First-principles data

[GGA-PBEsol] YAlSi in I4_1md, No. 109, neutral V_{Y}, supercell size: 30 atoms: DOS within ~0.4 eV of EF = 0.291 states/eV per atom
[r2SCAN meta-GGA] Mg7In in C2/m, No. 12, Zn_{In}, 1/4 substitution: DOS within ~0.4 eV of EF = 0.382 states/eV per atom